{"formula": "HSnPO3", "case": "isolated sheet, uniaxially strained in-plane by +2.25%, normal to a shortest lattice vector", "xc": "SCAN", "computed band-gap energy [eV]": 4.59}